Ag3Al4 [I4mm, no. 107] was studied in r²SCAN, where its width of hyperbolic range equals 0.00 eV and its mean interband ε2 from 800 to 2500 nm equals 57.

TaPdZn2 [P4/mmm, no. 123] was studied in r²SCAN, where its width of hyperbolic range equals 0.00 eV and its mean interband ε2 from 800 to 2500 nm equals 36.

CrNiRuRh [Pmmm] was studied in r²SCAN, where its width of hyperbolic range equals 0.00 eV and its mean interband ε2 from 800 to 2500 nm equals 54.

SrPd4Ag8 [I4/mmm, no. 139] was studied in r²SCAN, where its width of hyperbolic range equals 0.00 eV and its mean interband ε2 from 800 to 2500 nm equals 34.

Ca6Cu2Al [Immm, no. 71] was studied in r²SCAN, where its width of hyperbolic range equals 0.00 eV and its mean interband ε2 from 800 to 2500 nm equals 38.

Rh2PtSn4 [C2/m, no. 12] was studied in r²SCAN, where its width of hyperbolic range equals 0.00 eV and its mean interband ε2 from 800 to 2500 nm equals 30.

IrCuAg [P4/nmm, no. 129] was studied in r²SCAN, where its width of hyperbolic range equals 0.00 eV and its mean interband ε2 from 800 to 2500 nm equals 57.

Within r²SCAN, La2Ni4AlSn3 [P-4m2, no. 115] is found to have a width of hyperbolic range of 0.00 eV and a mean interband ε2 from 800 to 2500 nm of 25.